r2SCAN+rVV10 predicts that C5H9Cl2N3 in P21/c has a 3p-projected electron count per Cl site in the occupied bands of 5.7 and a Cl 3p-band center vs. VBM (occupied states) of -0.99 eV. r2SCAN meta-GGA gives Ti3PdAl2C in Fd-3m a 2p-projected electron count per C site in the occupied bands of 3.4 and an occupied C 2p band centre relative to E_F of -3.24 eV. r2SCAN+rVV10 gives Rb3Na3CaBr8 in R-3m a 4p-projected electron count per Rb site in the occupied bands of 6.0, a Rb 4p-band center vs. VBM (occupied states) of -8.97 eV, a 4p-projected electron count per Br site in the occupied bands of 5.8 and a Br 4p-band center vs. VBM (occupied states) of -0.73 eV. r2SCAN meta-GGA gives YRh3Zn2 in P6/mmm a 4d-projected electron count per Y site in the occupied bands of 2.0, an occupied Y 4d band centre relative to E_F of -2.52 eV, a 4d-projected electron count per Rh site in the occupied bands of 8.5, an occupied Rh 4d band centre relative to E_F of -2.19 eV, a 3d-projected electron count per Zn site in the occupied bands of 9.9 and an occupied Zn 3d band centre relative to E_F of -7.16 eV.